Calculations on Ag3 Cu3 Sn2 [Pm, monoclinic] ([010] axis strained uniaxially by +0.75%) with DFT (LDA) yield a longest Sn bond length in the first coordination shell of 2.994 Å and an avg. transverse strain ε$_T$ of -0.267 %.